At the r2SCAN on r2SCAN+rVV10 geometries level, a surface Hf atom (bonded to 5 O, and to O of the adsorbate; 0.9 Å below the adsorbate-free surface's top heavy atom) beside reacted acetic acid (split into C2H3O (on Hf and O) and OH (on Hf)) on bare m-HfO2(001) surface (coverage 0.95 per nm²) (remark: the surface is metastable, as it has a lower form; other products may be lower) shows a Bader atomic charge q(Hf) in the electronic ground state of 2.64 e and a Bader charge on core-ionised Hf, counting the hole's positive charge of 2.78 e.